Calculated properties

Formula; Space group; System; Functional; Remark; Elastic modulus E in the small-strain limit [GPa]
silicon nitride; P6_3/m; β-Si3N4 structure, uniaxial compression along [0001], all other stress components relaxed; r²SCAN; -; 534
iridium; Fm-3m; tensile axis ∥ [221], all other σij = 0; r²SCAN; -; 644
aluminum oxide; R-3c; corundum phase, under uniaxial tensile stress in the [10-11] direction; r²SCAN; -; 421
CdTe; F-43m; in tension along [100], other stresses relaxed; r²SCAN; -; 23.8
LN; R3c; LiNbO3-type crystal, [2-1-10] compressive loading, cell otherwise free to relax; r²SCAN; -; 176
ruthenium metal; P6_3/mmc; compressed along the [10-10] axis, cell otherwise free to relax; r²SCAN; -; 511
copper; Fm-3m; tensile axis ∥ [111], all other σij = 0; r²SCAN; -; 232
niobium metal; Im-3m; tensile axis ∥ [110], all other σij = 0; r²SCAN; -; 41
tungsten; Im-3m; tensile axis ∥ [221], all other σij = 0; r²SCAN; -; 411
Rh; Fm-3m; in tension along [111], other stresses relaxed; r²SCAN; -; 481
silicon carbide; P6_3mc; 4H structure, compressive strain applied along [2-1-10], other strain components free to relax; r²SCAN; -; 503
platinum; Fm-3m; tensile axis ∥ [110], all other σij = 0; r²SCAN; a lower, probably false magnetic state was set aside; 138
SiO2; P3121; α-quartz structure, in tension along [2-1-13], other stresses relaxed; r²SCAN; the indices depend on the axes' setting, which may be turned 180° about c from the usual one; 101
molybdenum disilicide; I4/mmm; C11b crystal, stretched in the [110] direction, cell otherwise free to relax; r²SCAN; -; 450
TiN; Fm-3m; in tension along [210], other stresses relaxed; r²SCAN; -; 516
cobalt disilicide; Fm-3m; fluorite structure, uniaxial tension along [110], all other stress components relaxed; r²SCAN; -; 219
gallium(III) phosphide; F-43m; tensile axis ∥ [100], all other σij = 0; r²SCAN; -; 105
In; I4/mmm; body-centred tetragonal structure, in tension along [110], other stresses relaxed; r²SCAN; in r2SCAN the structure is unstable, or nearly so, even before it's strained; 18.3
RuSi; Pm-3m; in tension along [100], other stresses relaxed; r²SCAN; -; 481
NiSi; Pnma; MnP-type structure, axes b < a < c, in tension along [110], other stresses relaxed; r²SCAN; -; 309
carbon; Fd-3m; compressed along the [110] axis, cell otherwise free to relax; r²SCAN; -; 1196
indium(III) phosphide; F-43m; tensile axis ∥ [111], all other σij = 0; r²SCAN; -; 112
germanium; Fd-3m; tensile axis ∥ [100], all other σij = 0; r²SCAN; -; 102
magnesia; Fm-3m; tensile axis ∥ [111], all other σij = 0; r²SCAN; -; 365